DFT results

With LC-ωPBE-D3(BJ)/SMD//B3LYP-D4, we obtain for the aqueous cleavage of the Si-O bond of Si(C6H5)(OH)2-OSiH3 (a cluster model of a low-k film or a silane's monolayer) by F⁻ (3 further explicit waters, etchant at 1 mol/L, associative path) (remark: this method missed its lab check) a Gibbs energy of the reactant complex relative to the separated reactants (25 °C) of 14.9 kJ/mol, a Gibbs energy of the first transition state relative to the separated reactants (Si-F forms, 25 °C) of 38.6 kJ/mol, a Gibbs energy of the intermediate relative to the separated reactants (adduct, 25 °C) of 37.2 kJ/mol, a Gibbs energy of the second transition state relative to the separated reactants (Si-O breaks, 25 °C) of 66.6 kJ/mol and a Gibbs energy of the product complex relative to the separated reactants (25 °C) of 39.2 kJ/mol.

With r2SCAN+rVV10//rev-vdW-DF2, we obtain for cyclo[CH2CH2CH2CH2CH2] adsorbed on Al/Cu-terminated η2-CuAl(001) (axes b < c < a) (remark: the same calculation in rev-vdW-DF2 missed its lab check on binding energies) a harmonic free energy of adsorption at 10 Pa (200 °C) of 0.70 eV, a harmonic free energy of adsorption at 10 Pa (300 °C) of 0.92 eV and a harmonic free energy of adsorption at 10 Pa (400 °C) of 1.14 eV.

With harmonic transition-state theory on r2SCAN+rVV10//rev-vdW-DF2, we obtain for SiH₃Cl* → SiH₃* + Cl* on I-precovered, Si-terminated Mo₃Si(110) (5.9 I/nm²) (1.35 nm² cell) (remark: the same calculation in rev-vdW-DF2 missed its lab check on clean surfaces' barriers) a log10 of the forward rate constant in s⁻¹ (200 °C) of -4.9, a log10 of the forward rate constant in s⁻¹ (300 °C) of -2.2, a log10 of the forward rate constant in s⁻¹ (400 °C) of -0.4 and a log10 of the reaction probability per collision from the gas (300 °C, if the layer doesn't block it) of -15.2.

With PBE0-D3(BJ)//ωB97X-D3(BJ), we obtain for gaseous Cr(CO)5(N2) (name: pentacarbonyl(dinitrogen)chromium) a vertical ionization energy of 8.25 eV.

Calculations on a surface Ru atom (bonded to 2 H and 9 Ru, and to 2 C of the adsorbate; 0.2 Å above the adsorbate-free surface's top heavy atom) beside intact adsorbed C2H2 on H/Ru(0001) (1 ML, fcc hollow) (coverage 0.99 per nm²) with PBEsol ΔSCF on r2SCAN+rVV10 geometries (remark: at best metastable, as a reacted form is lower; a bond of the surface opens) yield a core-level Ru 3d5/2 binding energy (from the Fermi level, calibrated to one measured line) of 279.96 eV and a core-level Ru 3d5/2 binding-energy shift (relative to the substrate's own line) of -0.03 eV.

With r2SCAN, we obtain for a complex of a zirconium-on-aluminum substitution and a germanium-on-aluminum substitution (Zr_Al–Ge_Al) in 2H-AlN (charge 0, atom: N with 3 Al at 1.80 to 2.00 Å and 1 Zr at 2.01 Å, 2.0 Å from the defect) a Bader charge of N (ground state) of -2.16 e and a change in the Bader charge of N (from the perfect crystal) of 0.25 e.

With PBEsol on r2SCAN geometries, we obtain for a niobium-on-nickel substitution (Nb_Ni) in NiAl in Pm3̄m, no. 221 (remark: not checked against measurements) a solution energy (against bulk Nb and bulk Ni) of 2.66 eV.

With r2SCAN on r2SCAN+rVV10 geometries, we obtain for a surface Zn atom (bonded to H and 3 O; 0.9 Å below the adsorbate-free surface's top heavy atom) beside the adsorbed product of the step SiH3* → SiH2* + H* (earlier: SiH3(NiPr2) dissociates at its bond to NiPr2) on pristine (101̄0)-oriented slab of wurtzite-phase ZnO (coverage 0.75 per nm²) (remark: the product may have lower forms) a Bader charge of Zn (ground state) of 1.20 e and a Bader charge of Zn (with the core hole, counting its charge) of 1.76 e.

Calculations on the reaction N-H* + Ti(NMe2)4 → N-Ti(NMe2)3* + HNMe2 (first ligand exchange) on (NH₂ + H)/Si(100)-(2×1) at one pair per dimer with all NH₂ along the same edge of the row (1.18 nm² cell) with HSE06-D3(BJ)//r2SCAN+rVV10 (remark: its k-points omit Γ, so the gap may be too wide) yield a theoretical gap of the thin slab with its surface states (before the step) of 1.96 eV, a highest occupied level of the slab (before the step, relative to vacuum) of -4.82 eV, a lowest unoccupied level of the slab (before the step, relative to vacuum) of -2.85 eV, a theoretical gap of the thin slab with its surface states (at the transition state) of 2.00 eV, a theoretical gap of the thin slab with its surface states (after the step, with any gaseous product gone) of 1.97 eV and a highest occupied level of the slab (after the step, with any gaseous product gone, relative to vacuum) of -4.37 eV.

With r2SCAN on HSE06 geometries, we obtain for a ruthenium-on-aluminum substitution (Ru_Al) in corundum (Al₂O₃) (charge +2, spin 3/2, about C3 symmetry, nucleus: O with 1 Ru at 1.89 Å and 3 Al at 1.91 to 2.06 Å, 1.89 Å from the atom with the most spin, mean of 3 alike) a quadrupole coupling eQVzz/h of ¹⁷O of -3.39 MHz and a net spin on the atom (in its Voronoi cell) of 0.193 electrons.

With r2SCAN, we obtain for a titanium-on-hafnium substitution (Ti_Hf) in HfZrO₄ in P2₁, no. 4 (an ordered alloy) (remark: this charge state isn't settled) a Bader charge of the Ti atom (defect charge -4) of 1.39 e.

Calculations on a Si dangling bond (backed by two N and one O) with added O near the interface of Si4O5N2 on Si(001) (4.1 Å into the amorphous Si4O5N2 from interface 1) with r2SCAN (remark: one site in one model; shallow levels aren't counted; a lower structure may be missing; the passivant also bonds to other atoms; its rebonding leaves an atom further out short of a bond) yield a stable charge with the Fermi level at the VBM of Si of 0.00 e and a stable charge with the Fermi level at the CBM of Si of -1 e.

With PBEsol ΔSCF on r2SCAN+rVV10 geometries, we obtain for a surface Si atom (bonded to 2 Si and 4 Ti, and to W of the adsorbate; 0.1 Å below the adsorbate-free surface's top heavy atom) beside reacted WCl5 (split into Cl4W (on Si and Ti) and Cl (on Ti)) on clean C54 TiSi₂(001) surface (coverage 0.64 per nm²) (remark: its lab check passed, but had no case like this; the thin slab distorts; the surface is metastable, as it has a lower form; other products may be lower) a core-level Si 2p3/2 binding energy (from the Fermi level, calibrated to one measured line) of 99.43 eV and a core-level Si 2p3/2 binding-energy shift (relative to the substrate's own line) of 0.27 eV.

With r2SCAN, we obtain for a Zn atom (bonded to 4 O; 3.28 Å from the defect) at an O vacancy holding one H (charge +1; as H on metal; the missing O was bonded to 1 Ga and 2 Zn; nearest metals Ga at 1.8 Å, Zn at 2.1 Å, Zn at 2.8 Å, Zn at 3.2 Å and Zn at 3.3 Å) in amorphous indium gallium zinc oxide with an atomic ratio of In:Ga:Zn = 1:1:4 (remark: not checked against measurements; a learned potential made the glass; without the cell's charged background, about 0.2 eV higher per unit of positive charge; with the core hole its sign may differ) an initial-state Zn 1s binding-energy shift (relative to its element's mean in the defect-free film) of 0.24 eV and an initial-state Zn 1s binding-energy shift (relative to the same atom without the defect) of 0.02 eV.

Calculations on one N2 molecule in As₂Se₃ (amorphous) (at one cell's bottleneck, centred 2.44 Å from the nearest atom of the undisturbed glass, closest contact N to Se 2.86 Å) with r2SCAN+rVV10 (remark: not checked against measurements; a learned potential made the glass; the top is approximate, as no saddle converged) yield a barrier to permeation (highest point of the easiest path through the glass, relative to the free gas) of 0.65 eV, a barrier to diffusion (highest point of the easiest path through the glass, relative to the lowest site) of 0.81 eV and a zero-point correction to the barrier to permeation of 0.04 eV.

Calculations on dissolved Nb in HfC in Fm-3m (rich limits set by the pure elements or spontaneous vacancies, ignoring other compounds) with PBEsol on r2SCAN geometries (remark: the same calculation in r2SCAN missed its lab check) yield an equilibrium activation energy of diffusion by Hf vacancies, from its most stable site (Hf-rich) of 14.24 eV and an equilibrium activation energy of diffusion by Hf vacancies, from its most stable site (C-rich) of 13.02 eV.

With r2SCAN + harmonic transition-state theory, we obtain for an O vacancy near the interface of amorphous SiO2 on β-Ga2O3(-201) (0.9 Å into the β-Ga2O3 from interface 2, total charge +1, reaction: H in the O vacancy → the vacancy + H on a nearby anion) (remark: one path at one site in one model; the products have a lower arrangement; only H's modes are counted; no tunnelling; not checked against measurements) a kinetic isotope effect on the reverse rate, hydrogen over deuterium (at 125 °C) of 4.8 and a kinetic isotope effect on the reverse rate, hydrogen over deuterium (at 400 °C) of 2.6.

With DD-PBE0 on HSE06 geometries, we obtain for a complex of a gallium-on-magnesium substitution and a gallium-on-magnesium substitution (Ga_Mg–Ga_Mg) in periclase (MgO) (charge +1, spin 1/2, about C2v symmetry, nucleus: Ga with 6 O at 2.03 to 2.04 Å, part of the defect, 3.07 Å from the atom with the most spin) (remark: this charge is never the stable one; the isotropic part lacks core polarization) an isotropic ⁶⁹Ga hyperfine coupling a of 84.7 MHz and an axial ⁶⁹Ga hyperfine coupling b (A∥ = a + 2b) of -0.18 MHz.

Calculations on atomic N coadsorbed with 12.6 preadsorbed NH per nm² on Mo(321) (1.11 nm² cell) with rev-vdW-DF2 (remark: this method missed its lab check on clean surfaces) yield a formation energy (against NH3(g) and H2(g)) of -0.46 eV and a change in adsorption energy from the clean surface (positive if weaker) of 0.39 eV.

With PBEsol, we obtain for Al2 cluster adsorbed on monolayer MoTe₂ (lowest form found, unreacted with the surface) (remark: the same calculation in r2SCAN+rVV10 missed its lab check) a binding energy per atom against isolated adatoms (positive if bound) of 0.25 eV, an energy to detach one atom as an isolated adatom of 0.50 eV, an energy per atom relative to the bulk metal of 1.99 eV and a binding energy per atom against free atoms (positive if bound) of 1.82 eV.

Calculations on F on O's site next to interstitial F in InGaZnO4 in P2/m (with its cations ordered, on the O site with 2 Ga + 2 Zn neighbours at a mean 1.99 Å, net spin 2 μB at charge +2 and 1 μB at charge +1, in a metastable form at charge +1) with HISS (remark: such values missed their lab check) yield an effective phonon energy (charge +2, along the +2/+1 configuration coordinate) of 30 meV, a relaxation energy (charge +1, from the geometry of charge +2) of 1.41 eV, a Huang Rhys factor (charge +1, from the geometry of charge +2) of 41, an effective phonon energy (charge +1, along the +2/+1 configuration coordinate) of 31 meV and an emission width at 0 K (electron capture at charge +2) of 0.53 eV.

With rev-vdW-DF2, we obtain for the band of the symmetric Al-O stretch of O bonded to three Al (mixed with the motion of the slab's own bonds; one mode per cell) at the reacting site after the step MoO2Cl2 → MoOCl2* + O* on bare (111)-oriented Al (1.1 nm² cell) (remark: such values missed their lab check in r2SCAN+rVV10; the product may have lower forms) a harmonic wavenumber of 474 cm-1.

Calculations on the etch step *SnF2 + HCl(g) → *SnF2-Cl + H (on 1 O) (HCl splitting its H-Cl bond) on fluorinated tetragonal (rutile) SnO₂(110) with surface densities of 4.7 nm⁻² terminal F and 4.7 nm⁻² bridging F (at a site with one Sn that starts bonded to O at 2.02, O at 2.02, O at 2.03, O at 2.03, F at 2.08 and F at 2.08 Å, 1.29 nm² cell) with rev-vdW-DF2//r2SCAN+rVV10 (remark: not checked against measurements; may be too low, as electrons may enter the slab's coarsely sampled conduction band; sensitive to the slab's thickness) yield an adsorption energy before reaction (negative if bound) of -0.27 eV.

With r2SCAN+rVV10, we obtain for wz-AlN with a cation-site Y concentration of 8.33% ((0001) film at +3% biaxial strain, one quasi-random Al44Y4N48 cell, uniform polarization reversal through the layered hexagonal structure) a volume per cation site (at the transition state) of 20.07 Å³, a c/a ratio (at the transition state) of 1.336 and a theoretical band gap (at the transition state) of 3.17 eV.